Computed values

Q: What does ωB97X-D3(BJ) give for gaseous Pt(CO)3(SMe2)⁺ (doublet, cation of: tricarbonyl(dimethyl sulfide)platinum)?
A: The shortest Pt-C distance (center to ligand) is 1.982 Å, the longest Pt-C distance (center to ligand) is 2.005 Å, the Pt-S distance is 2.418 Å, the smallest C-Pt-C angle is 96 degrees, the largest C-Pt-C angle is 153 degrees and the smallest C-Pt-S angle is 89 degrees.